We ran PBEsol on W diffusion along the (21-31) twin boundary in hcp Ru (remark: the same calculation in r2SCAN missed its lab check) and found that its diffusion barrier of the W_RuV_Ru pair along [-12-1-3] is 2.11 eV, its migration barrier of the pair of substitutional W and a vacancy on Ru sites (in the plane, perpendicular to [-12-1-3]) is 2.11 eV, its diffusion barrier of the W interstitial or interstitialcy along [-12-1-3] is 1.62 eV and its migration barrier of the W interstitial or interstitialcy (in the plane, perpendicular to [-12-1-3]) is 2.12 eV.